{"formula": "B1 magnesia", "case": "Na substitutional on Mg complexed with a Li substitutional on Mg, charge -1, spin 1/2, about Cs symmetry, nucleus: O with 5 Mg at 2.07 to 2.10 Å and 1 Li at 2.14 Å, 3.07 Å from the atom with the most spin, mean of 2 alike", "xc": "hybrid DFT (HSE06)", "remark": "HSE06, which gave the structure, may spread the hole too far", "principal ¹⁷O hyperfine value (smallest in size) [MHz]": 2.06, "principal ¹⁷O hyperfine value (middle in size) [MHz]": 2.09, "principal ¹⁷O hyperfine value (largest in size) [MHz]": -9.07, "core-polarization part of the isotropic ¹⁷O hyperfine coupling [MHz]": 2.94}
{"formula": "anatase titania", "sg": "I4_1/amd", "case": "Ni substitutional on Ti, charge +1, spin 1/2, about Cs symmetry, nucleus: O with 1 Ni at 1.88 Å and 2 Ti at 1.96 to 1.99 Å, 2.6 Å from the atom with the most spin, mean of 2 alike", "xc": "hybrid DFT (HSE06)", "remark": "a lower, rearranged state exists", "principal ¹⁷O hyperfine value (smallest in size) [MHz]": -1.77, "principal ¹⁷O hyperfine value (middle in size) [MHz]": -2.88, "principal ¹⁷O hyperfine value (largest in size) [MHz]": -20.9, "core-polarization part of the isotropic ¹⁷O hyperfine coupling [MHz]": 4.44}